{"compound": "PtS2", "space_group": "P63mc, no. 186", "system": "two-dimensional crystal, 4 layers", "method": "MS2", "remark": "doubtful", "electron affinity [eV]": 4.91}
{"compound": "BaCuSbSe3(010) surface", "space_group": "P21/m, no. 11", "system": "4.1 Å film", "method": "HSE06", "electron affinity [eV]": 2.53}
{"compound": "PtSSe", "space_group": "P-3m1, no. 164", "system": "two-dimensional crystal, 3 layers", "method": "r2SCAN+D3(BJ)", "remark": "doubtful", "electron affinity [eV]": 4.43}
{"compound": "RbScGeBr6", "space_group": "P312", "system": "(11-20) surface, 10.5 Å film", "method": "HSE06", "electron affinity [eV]": 3.02}
{"compound": "CdGaSbSe(11-20) surface", "space_group": "R3m, no. 160", "system": "15.1 Å film", "method": "r2SCAN", "electron affinity [eV]": 3.98}
{"compound": "Ga6Se5S", "space_group": "Cm", "system": "sheet, 1 layer", "method": "HSE06+D3(BJ)", "remark": "doubtful", "electron affinity [eV]": 3.39}
{"compound": "ScInAlN3", "space_group": "C2/c", "system": "(010) surface, 9.3 Å film", "method": "HISS", "electron affinity [eV]": 4.40}
{"compound": "RhTeBr", "system": "two-dimensional crystal", "method": "r2SCAN", "electron affinity [eV]": 4.36}
{"compound": "Rb2PBr5(100) surface", "space_group": "I4mm, no. 107", "system": "19.3 Å film", "method": "mBEEF", "electron affinity [eV]": 3.54}
{"compound": "MgS2", "space_group": "R-3m", "system": "(11-20) surface, 9.8 Å film", "method": "r2SCAN+D4", "electron affinity [eV]": 3.73}
{"compound": "In4GaAs3Sb2", "space_group": "Cm", "system": "(010) surface, 6.6 Å film", "method": "r2SCAN", "electron affinity [eV]": 4.43}
{"compound": "monoclinic GdNbO4(110) surface", "system": "9.6 Å film", "method": "PBEsol", "electron affinity [eV]": 2.39}
{"compound": "CaLaPTe(11-20) surface", "space_group": "R3m, no. 160", "system": "6.5 Å film", "method": "HSE06", "electron affinity [eV]": 2.81}
{"compound": "Al2GaP2As", "space_group": "Imm2", "system": "(010) surface, 3.9 Å film", "method": "HSE06@PBE", "electron affinity [eV]": 3.34}
{"compound": "La2SnO5(100) surface", "space_group": "Pbam, no. 55", "system": "9.8 Å film", "method": "r2SCAN+rVV10", "electron affinity [eV]": 3.29}
{"compound": "SrAu2SiSe4(010) surface", "space_group": "I222, no. 23", "system": "11.6 Å film", "method": "HSE06", "electron affinity [eV]": 3.63}
{"compound": "SrMg2As2", "space_group": "P-3m1", "system": "(11-20) surface, 13.2 Å film", "method": "vdW-DF-cx", "electron affinity [eV]": 2.66}
{"compound": "CsBH4(001) surface", "space_group": "F-43m, no. 216", "system": "3.6 Å film", "method": "HLE17", "electron affinity [eV]": 1.29}
{"compound": "In5N2PAs2(11-20) surface", "space_group": "R3m, no. 160", "system": "3.9 Å film", "method": "HSE06", "electron affinity [eV]": 3.56}
{"compound": "LiBaP(11-20) surface", "space_group": "P-6m2, no. 187", "system": "17.5 Å film", "method": "r2SCAN", "electron affinity [eV]": 1.83}
{"compound": "Cd2Hg3Te5", "space_group": "Imm2", "system": "(100) surface, 4.6 Å film", "method": "r2SCAN", "electron affinity [eV]": 3.53}
{"compound": "CaV2O6(001) surface", "space_group": "C2/c, no. 15", "system": "5.6 Å film", "method": "r2SCAN+D3(BJ)", "electron affinity [eV]": 5.55}
{"compound": "CdHgTe2", "system": "(001) film, about 12 Å thick (on the ordered crystal's own axes), with Se for the outermost Te", "method": "TASK", "electron affinity [eV]": 3.63}
{"compound": "Gd3CuO6(110) surface", "space_group": "P-1, no. 2", "system": "11.8 Å film", "method": "HSE06", "remark": "doubtful: the cells may differ in a second way, such as a distortion that only some of them made, so their differences needn't come from the stated change", "electron affinity [eV]": 4.50}
{"compound": "Hg4ZnSe2Te3", "space_group": "Imm2", "system": "(100) surface, 6.6 Å film", "method": "PBEsol", "electron affinity [eV]": 4.32}
{"compound": "Cu2HfS3(100) surface", "space_group": "P21/m, no. 11", "system": "18.1 Å film", "method": "r2SCAN", "electron affinity [eV]": 4.36}
{"compound": "BaBi2O6(11-20) surface", "space_group": "P-31m, no. 162", "system": "8.4 Å film", "method": "PBEsol", "electron affinity [eV]": 5.95}
{"compound": "PbMn2Br6", "space_group": "C2/m, no. 12", "system": "two-dimensional crystal, 1 layer", "method": "TASK", "electron affinity [eV]": 2.73}
{"compound": "HfSn2S3Se3", "system": "neutral Sn-on-S antisite (next to 3 Sn) in a sheet, 27-atom cell", "method": "TM", "remark": "doubtful", "electron affinity [eV]": 5.20}
{"compound": "chalcopyrite CdSiSb2(110) surface", "system": "4.5 Å film", "method": "PBEsol", "electron affinity [eV]": 4.38}
{"compound": "WSSe", "space_group": "Pnnm, no. 58", "system": "two-dimensional crystal, 2 layers", "method": "LDA", "electron affinity [eV]": 4.02}
{"compound": "Cd3SSeTe", "space_group": "Cc", "system": "(010) surface, 7.5 Å film", "method": "EV93", "electron affinity [eV]": 3.50}